Computed values

| compound | space group | functional | result |
|---|---|---|---|
| TlGeF7 | P2/m, monoclinic | r2SCAN+rVV10 | mass density 5.80 g/cc; cohesive energy (E_coh) 3.73 eV atom⁻¹ |
| Na3TlI4 | I4/mmm, tetragonal | HSE06 hybrid DFT | calculated direct band gap 2.88 eV |